Calculated properties

* gaseous AsCl2(OEt), name: dichloro(ethoxy)arsine: binary-encounter-Bethe (BEB) theory on Hartree-Fock orbitals with an ωB97M-V threshold (remark: not checked against measurements) total electron ionization cross section at 12 eV 0.191 Å², total electron ionization cross section at 15 eV 1.53 Å², total electron ionization cross section at 20 eV 5.03 Å², total electron ionization cross section at 30 eV 10.2 Å², total electron ionization cross section at 50 eV 14.6 Å², total electron ionization cross section at 70 eV 15.6 Å²